Computed values

When TaAl3 (I4/mmm) (D022 structure, in compression along [100], other stresses relaxed) is calculated with DFT (PBEsol), the true compressive stress at 11% compression is 19.5 GPa, the true compressive stress at 12% compression is 19.1 GPa and the true compressive stress at 14% compression is 12.0 GPa.